DFT results

Formula & Space group & Theory & Remark & Result \\
\hline
C3H7ClN6 & #12 & r2SCAN+rVV10 & - & electron effective mass in a direction tilted 19 degrees from the c axis 2.6 m_0; effective electron mass at 19° to the a* axis 4.6 m_0; electron mass parallel to the b-axis 5.5 m_0 \\
AmClF2 & #63 & r²SCAN & - & electron effective mass along [001] 12 m_0; effective mass of electrons along the crystallographic a axis 38 m_0 \\
Zr6InBi & #38 & r²SCAN & - & n(Zr 4d) per atom summed over filled states 3.1; centre of gravity of the occupied Zr 4d states with respect to the Fermi energy -1.28 eV; n(In 5s) per atom summed over filled states 1.1; centre of gravity of the occupied In 5s states with respect to the Fermi energy -6.08 eV; n(In 5p) per atom summed over filled states 2.5; centre of gravity of the occupied In 5p states with respect to the Fermi energy -2.11 eV \\
VNiPt3 & #15 & r²SCAN & - & E_f -0.39 eV per atom \\
BaRhSn2Ge & #107 & r²SCAN & - & free-carrier plasma energy without interband screening 3.75 eV; smallest principal value of unscreened ħω_p 3.53 eV; lowest bulk plasmon energy 12.83 eV; solar energy absorption of an opaque layer 42 %; T_vis of a 10 nm film 28 %; width of the hyperbolic region 0.00 eV \\
LaMgH5 & #63 & r2SCAN shifted to the HSE06 gap & - & RI (long-wavelength limit) 2.42; ion-clamped dielectric constant 5.85; refractive index at 589 nm 2.60; long-wavelength Δn 0.103; Δn at 589 nm 0.131; direct absorption onset at α = 1 μm⁻¹ 2.94 eV \\
K2AuBr7 & #139 & HSE & - & calculated smallest direct band-gap energy E_g,dir 1.92 eV; calculated band gap in the presence of spin-orbit coupling 1.74 eV; calculated lowest direct energy gap with spin–orbit effects 1.90 eV \\
ScTiO & #129 & r²SCAN & metallic, and in good metals electrons carry most of the heat & Pugh's ratio B/G 1.97; speed of sound (longitudinal) 7.43 km s⁻¹; transverse sound velocity 4.09 km s⁻¹; mean sound velocity v_m 4.55 km s⁻¹; Debye temperature θ_D 572 K; minimal lattice thermal conductivity (k_min) 1.5 W/mK \\